Computed values

Calculations on ZrCp(NMe2)3 adsorbed on amorphous Al2O3 with 7.2 F per nm² (adsorbed without dissociation, 0.45/nm²) with r2SCAN+rVV10 (remark: not checked against measurements; one small patch, and a learned potential made the glass; the surface is metastable, as it has a lower form; a bond of the surface opens) yield an adsorption energy (negative if bound) of -2.39 eV.
Calculations on SiH3CH3 on CoSi(100) with mixed Co/Si termination and a Me-amd precoverage of 3.2 per nm² (1.56 nm² cell, Me-amd: N,N'-dimethylacetamidinate) with optB88-vdW//rev-vdW-DF2 (remark: the same calculation in rev-vdW-DF2 missed its lab check on clean surfaces; it may split as it lands; the layer has a lower arrangement that the search missed) yield an adsorption energy (negative if bound) of -0.54 eV.
Calculations on HfCp2Cl2 adsorbed on bare Ru(0001) (coverage 0.99 per nm², intact) with rev-vdW-DF2 (remark: the same calculation in r2SCAN+rVV10 missed its lab check; partly dissociated, with a bond stretched by over 18%) yield an adsorption energy (negative if bound) of -3.19 eV.
With rev-vdW-DF2, we obtain for H2 adsorbed on Ir(211) precovered with 2.2 (Cp) per nm² (1.82 nm² cell) (remark: this method missed its lab check on clean surfaces; it may split as it lands) an adsorption energy (negative if bound) of -0.13 eV.
With optB88-vdW//rev-vdW-DF2, we obtain for SiH3Cl adsorbed on Si-terminated PtSi(011) (axes b < a < c) precovered with 3.8 CH2CHCH2 per nm² (cell cross-section 1.58 nm^2) (remark: the same calculation in rev-vdW-DF2 missed its lab check on clean surfaces) an adsorption energy (negative if bound) of -0.48 eV and a change in adsorption energy from the clean surface (positive if weaker) of -0.08 eV.
Calculations on EtOH adsorbed on bare WC(0001), ending in W (adsorbed without dissociation, 1.14/nm²) with rev-vdW-DF2 (remark: the same calculation in r2SCAN+rVV10 missed its lab check) yield an adsorption energy (negative if bound) of -0.96 eV.
Calculations on Pt(MeCp)Me3 adsorbed on fluorinated bixbyite Y2O3(111), with 3.1 bridging F per nm² (adsorbed without dissociation, 0.52/nm²) with r2SCAN+rVV10 (remark: not checked against measurements) yield an adsorption energy (negative if bound) of -1.19 eV.
Calculations on F2 adsorbate on Si(111) with a complete Si–Cl termination layer (adsorbed without dissociation, 0.87/nm²) with r2SCAN+rVV10 (remark: not checked against measurements; at best metastable, as a reacted form is lower in r2SCAN+rVV10) yield an adsorption energy (negative if bound) of -0.10 eV.
Calculations on SiH2I2 on the Si-terminated tetragonal MoSi2(112) surface at an initial F coverage of 14.5 atoms/nm² (cell cross-section 1.24 nm^2) with rev-vdW-DF2 (remark: this method missed its lab check on clean surfaces; the surface itself rearranges; an adsorbed state may be short-lived; the layer has a lower arrangement that the search missed; may include a further rebuilding of the surface) yield an adsorption energy (negative if bound) of -0.40 eV and a change in adsorption energy from the clean surface (positive if weaker) of 0.23 eV.
Calculations on O3 on an initially clean TiO2(001) surface, anatase polymorph (adsorbed without dissociation, 0.78/nm²) with rev-vdW-DF2//r2SCAN+rVV10 (remark: the real surface's reconstruction is left out; the surface is metastable, as it has a lower form; at best metastable, as a reacted form is lower in r2SCAN+rVV10; a bond of the surface opens) yield an adsorption energy (negative if bound) of -1.08 eV.
Calculations on aniline adsorbed on Ge(111), with one Cl on each top Ge atom (adsorbed without dissociation, 0.80/nm²) with rev-vdW-DF2//r2SCAN+rVV10 (remark: not checked against measurements) yield an adsorption energy (negative if bound) of -0.39 eV.
Calculations on Ni(PF3)4 adsorbed on Al/Ni-terminated NiAl(110) precovered with 1.8 CH3CH(CH2)CH3 per nm² (1.64 nm² cell) with optB88-vdW//rev-vdW-DF2 (remark: the same calculation in rev-vdW-DF2 missed its lab check on clean surfaces) yield an adsorption energy (negative if bound) of -0.93 eV and a change in adsorption energy from the clean surface (positive if weaker) of -0.30 eV.